LiYbCd [P-6m2] / r2SCAN meta-GGA / atomic volume 25.0 Å3/atom
B₅SbAs₄ [R3m, rhombohedral] / SevenNet-l3i5 (machine-learned potential) (remark: without LO-TO splitting) / highest-frequency Γ mode without LO–TO splitting 656 cm⁻¹
AlB₂N₂As [P3m1, trigonal] / BLYP / N(E) within ~0.2 eV of E_F 0.019 states/eV per atom
KCu4S3 [P4/mmm], +2% biaxial strain in the (001) plane, other dimensions held / HSE06 hybrid DFT (remark: doubtful: the k-mesh, or the interpolation on it, may be too coarse) / N(E) within ~0.2 eV of E_F 0.363 states/eV per atom / energy difference ΔE with respect to the unstrained lattice 4.299 meV per atom / average in-plane stress (tensile positive) 1.484 GPa